compound, space group, functional, result
Ca5MnCl12, #12, r2SCAN+U+rVV10, field gradient Vzz (Mn) 1.42 ×10²¹ V/m²; field gradient's asymmetry (Mn) 0.00; quadrupole coupling size (Mn) 11.3 MHz; highest NQR line (Mn) 3.40 MHz
Y3MgAgAu2Al2, #38, DFT-r2SCAN, bulk modulus 87 GPa
MgGa2GeN4, #121, DFT-r2SCAN, shear modulus 101 GPa; Young's modulus 254 GPa; Poisson ratio 0.27; density 5.27 g/cm³; hydrostatic bulk modulus 181 GPa; universal anisotropy index 1.2
SrRhAl4Si2, #123, DFT-r2SCAN, permittivity at 633 nm (ε1) 8.1; permittivity at 633 nm (ε2) 21
NaBS4O14, P21/c, DFT-r2SCAN, quadrupole coupling size (B) 0.327 MHz; highest NQR line (B) 0.177 MHz
Rb6Br5, C2/m, r2SCAN+rVV10, plasma frequency 0.17 eV; rms Fermi velocity 1.41 ×10⁵ m/s; lowest plasma frequency 0.17 eV; highest plasma frequency 0.18 eV; spin polarisation of current -72 %
Fe2RhPt3, #65, DFT-r2SCAN, magnetisation 1.16 T; spin polarisation at Fermi level -46 %
Cs2TlTiOF5, #107, DFT-r2SCAN, quadrupole coupling size (O) 1.04 MHz; highest NQR line (O) 0.311 MHz
MgNi2P, #62, DFT-r2SCAN, states at the Fermi level 0.35 per eV per atom
GdRuO4, #2, DFT-r2SCAN, other spins edge below the valence band top 0.08 eV; other spins edge above the conduction band bottom 0.02 eV
Pt5Cu4Ga, P4/mmm, DFT-r2SCAN, interband ε2 (0.5 eV) 58; interband ε2 (0.75 eV) 39; interband ε2 (1 eV) 30; interband ε2 (1.25 eV) 22; interband ε2 (1.5 eV) 20; interband ε2 (2 eV) 16
Y4CTeSe2, #10, DFT-r2SCAN, mean Bader charge (Y) 1.74 e; mean Bader charge (C) -2.42 e; mean Bader charge (Te) -1.46 e; mean Bader charge (Se) -1.54 e
Ca2Rh2AsP, #26, DFT-r2SCAN, shear modulus 38.0 GPa; Young's modulus 100 GPa; Poisson ratio 0.32; density 5.41 g/cm³; hydrostatic bulk modulus 85.3 GPa; universal anisotropy index 0.50
Tl2TcBr4Cl2, #12, r2SCAN+rVV10 shifted to the HSE06 gap, calculated onset above band gap 0.16 eV; onset of direct absorption at 10 per μm 2.80 eV; direct absorption at 589 nm 0.00 per μm; efficiency of an ideal solar cell 0.5 μm thick by direct absorption 9.9 %
Cu2MnI4, #111, r2SCAN+U+rVV10, nearest neighbours (Cu–I) 2.60 Å; nearest neighbours (Mn–I) 2.72 Å
Co5Ga3, #65, DFT-r2SCAN, magnetisation 0.76 T; spin polarisation at Fermi level 43 %